Simulation summary

free-standing (100) slab of tetragonal (P42/nmc) Hf$_{0.5}$Zr$_{0.5}$O$_{2}$ with 8 cation layers, indexed on a 3.6 × 3.6 × 5.2 Å cell, Hf and Zr in alternate planes, 1×2 cell, bare | r²SCAN+rVV10 (remark: not checked against measurements; the film left that phase as it relaxed, and what it became depends on the search) | average metal–oxygen bond distance for surface O bonded to 3 cations 2.15 angstrom | mean Bader charge of 3-coordinate oxygen at the surface -1.31 e
Nb$_{3}$AsTe$_{3}$ in P6$_{3}$/m, #176, r2SCAN structure | HSE | v$_{F}$ (Fermi-surface average) 3.39 ×10⁵ m/s
gas-phase reaction Si(OiPr)4 + NH3 → Si(NH2)(OiPr)3 + iPrOH | transition-state theory on ωB97M(2)//PBE0-D3(BJ) (remark: not checked against measurements; the barrier from the reactants' complex may be much higher) | log10(k′/s⁻¹), with k′ the pseudo-first-order rate constant at 100 Pa co-reactant and 200 °C -12.6 | log10(k′/s⁻¹), with k′ the pseudo-first-order rate constant at 100 Pa co-reactant and 300 °C -10.0 | log10(k′/s⁻¹), with k′ the pseudo-first-order rate constant at 100 Pa co-reactant and 400 °C -8.2
gaseous [(GaBr3)2]⁺, doublet, cation of: gallium tribromide dimer | ωB97X-D3(BJ) | R_Ga–Ga 3.100 angstrom | minimum internuclear distance r$_{min}$(Ga–Br) 2.216 angstrom
aqueous conversion of [Cd(C3H4N2)(OH)(H2O)4]⁺ (octahedral, singlet, ligand bound by 1 ring N, protonated at ring N) to [Cd(C3H4N2)(OH)(H2O)3]⁺ (trigonal bipyramidal, singlet, ligand bound by 1 ring N, protonated at ring N), balanced by liquid water; ligand, in any protonation state: imidazole | PBE0-D3(BJ)/SMD//B3LYP-D4 with no outer waters (remark: not checked against measurements) | ΔG° at 25 °C -6.7 kJ/mol
C (carbon) in Fd$\bar{3}$m, #227, substitutional platinum dopant, charge +1, 1 unpaired electron, no free-carrier scattering, 1e20 defects/cm³ | r²SCAN + T-matrix and Boltzmann transport (remark: this method missed its lab check on dopants that give free carriers; leaves out scattering by the defect's spin or reorientation; rough, as its electronic state depends on the k-points; the force constants are rough) | loss of lattice thermal conductivity (LTC) at room temperature 85 % | added lattice thermal resistivity Δ(1/κ$_{L}$) at room temperature 2.4 m K/kW
halfway point of the 1/2[1$\bar{1}$1](110) slip path in a random bcc Mo$_{0.917}$Ti$_{0.083}$ alloy, without segregation | r²SCAN (remark: rough) | out-of-plane expansion at the fault 0.17 angstrom
Si-terminated bare CoSi$_{2}$(111) surface (outermost trilayer Si-Co-Si), surface Co atom (bonded to 7 Si, and to Hf of the adsorbate; 0.6 Å below the adsorbate-free surface's top heavy atom; one of 3 alike) beside intact adsorbed Hf(NMe2)4, coverage 0.91 per nm² | r²SCAN ΔSCF on r²SCAN+rVV10 geometries (remark: its lab check passed, but had no case like this; its calibration, in a metal, may not carry over) | binding energy of the Co 2p3/2 photoemission line (zero at the Fermi level, calibrated using one measured line) 778.37 eV
reduced-density amorphous InGaZnO$_{4}$ (ρ = 5.53 g cm⁻³), Ga atom (bonded to 4 O; 3.95 Å from the defect) at interstitial H (charge -1; as H on metal; nearest metals Zn at 1.8 Å, In at 1.9 Å, Zn at 2.5 Å, Ga at 2.8 Å and In at 3.1 Å) | HSE06 on r²SCAN geometries (remark: such values missed their lab check; a learned potential made the glass; usually not the lowest form at this charge) | ⁷¹Ga NMR quadrupolar coupling parameter C_Q -12.4 MHz
GaSb (gallium antimonide), tungsten at an interstitial site, in the growth that favours it most, with chemical potentials relative to the elements of 0 eV for W | r²SCAN+rVV10 with HSE06 band edges (remark: an unsure finite-size correction; a lower state may be missing; not checked against measurements) | E$_{f}$(q = +2, E$_{F}$ = E$_{VBM}$) 4.23 eV | E$_{f}$(q = +1, E$_{F}$ = E$_{VBM}$) 4.33 eV | E$_{f}$(q = 0, E$_{F}$ = E$_{VBM}$) 4.84 eV | E$_{f}$(q = -1, E$_{F}$ = E$_{VBM}$) 6.09 eV | defect formation energy E^f for a mid-gap Fermi level 4.77 eV
porous organosilicate glass (SiCOH) with a CH3:Si ratio of 2:3 (Si$_{27}$C$_{18}$O$_{45}$H$_{54}$ model), reaction Si-CH3 + NH3 → Si-NH2 + CH4 of one molecule with one Si-CH3 bond, at one 1.83 Å bond picked as typical, with the attacked Si bonded to 3 O and 1 C, and the leaving C to 3 H and 1 Si at angles of 110°, 110° and 112° to the bond | r²SCAN on r²SCAN+rVV10 geometries (remark: not checked against measurements; the glass is a bond-switching model) | reactant complex energy with respect to the isolated molecule and the empty glass -0.21 eV
RuAl (ruthenium aluminide) in Pm$\bar{3}$m, #221, freestanding nanowire (growth direction [100], diameter 0.48 nm), 4 atoms per repeat, as Al2Ru2 | r²SCAN (remark: not checked against measurements) | E − E$_{bulk}$ per atom at 0 K 1.927 eV atom⁻¹ | excess energy per unit nominal surface area at 0 K 2.77 J/m²